CaTeO3 (Pca21) was studied in r2SCAN + spin-orbit coupling, where its valence spin splitting equals 0.00 meV and its conduction spin splitting equals 0.00 meV.

Ca$_3$AlN$_3$ (Cmce, no. 64) was studied in r2SCAN + spin-orbit coupling, where its valence spin splitting equals 0.00 meV, its valence spin splitting coefficient α equals 0.00 eV Å, its conduction spin splitting equals 0.00 meV and its conduction spin splitting coefficient α equals 0.00 eV Å.

Li2CeI6 (P-31m) was studied in r2SCAN + spin-orbit coupling, where its valence spin splitting equals 0.00 meV, its valence spin splitting coefficient α equals 0.00 eV Å, its conduction spin splitting equals 0.00 meV and its conduction spin splitting coefficient α equals 0.00 eV Å.

rubidium lead bromide (RbPbBr$_3$) (Pnma, no. 62) was studied in r2SCAN + spin-orbit coupling, where its valence spin splitting equals 0.00 meV, its valence spin splitting coefficient α equals 0.00 eV Å, its conduction spin splitting equals 0.00 meV and its conduction spin splitting coefficient α equals 0.00 eV Å.